Simulation summary

- Fe2PdNi (P4/mmm): PBEsol cell volume per atom 12 Å³/atom
- GeSe2, sheet, two layers, turned 180°, Se over a deeper Se: PBE E<sub>vac</sub> − E<sub>F</sub> 5.5 eV
- rutile VO2 (P42/mnm): SCAN D(E) averaged from about 0.4 eV below to about 0.4 eV above E<sub>F</sub> 0.444 states/eV per atom, spin polarization ratio near the Fermi energy 99.26 %, maximum site-projected spin moment 1.080 μ_B
- NiAgCu<sub>2</sub> intermetallic (I4/mmm, #139): PBEsol enthalpy of formation 0.1 eV per atom
- AsC<sub>2</sub>PV<sub>4</sub> (P-3m1, #164), m/n superlattice, m = 2, n = 2: r2SCAN cell volume per atom 11 Å³/atom
- HfTiSi2 (P21/m): PBEsol enthalpy of formation -0.9 eV per atom
- STeW (R3m, #160): r2SCAN+rVV10 (remark: doubtful: it includes the strain energy of another functional's geometry) enthalpy of formation -0.4 eV per atom
- AsBa<sub>2</sub>Br<sub>2</sub>P (Pc, #7), m/n superlattice, m = 4, n = 4: PBEsol average distance between As and its 2 nearest neighbours 2.742 Å, average distance between P and its 2 nearest neighbours 2.702 Å
- InAlP<sub>2</sub> (indium aluminum phosphide) (P-4m2, #115): HSE06@PBE computed band gap 2.3 eV; vs experiment: Al0.5In0.5P (alloy, F-43m): smallest direct gap 2.61 eV (film, 6e+17 carriers per cm³, p-type cladding layer in laser structure, photoreflectance)
- Cd<sub>2</sub>GeN<sub>4</sub>Si (P3m1, #156), m/n superlattice, m = 2, n = 2: PBEsol density ρ 6.229 g/cm^3, average nearest-neighbour interatomic distance 1.877 Å, length of lattice vector a 3.193 Å, cell parameter along the c axis 23.04 Å, average distance between each Ge atom and its closest neighbour 1.749 Å, average distance between each Si atom and its closest neighbour 1.636 Å
- Ge<sub>2</sub>SSe (Cm, #8): LDA (remark: doubtful: the gap is so narrow that the bands may be inverted) m<sub>e</sub>* 0.13 m0
- Al2LaSbO6 (P4/mmm), 1 + 1 superlattice: MACE-MPA-0 (machine-learned potential) K<sub>0</sub> 181 GPa